Crystal  Space group  System  Method  Site spin magnetisation (Voronoi-cell integration) [electrons]
diamond cubic Si  Fd-3m  In on Si's site next to interstitial Fe, charge 0, spin 3/2, about C2v symmetry, nucleus: Si with 3 Si at 2.33 to 2.34 Å, 1 Fe at 2.45 Å and 1 In at 2.62 Å, 2.45 Å from the atom with the most spin, mean of 2 alike  PBEsol on HSE06 geometries  0.120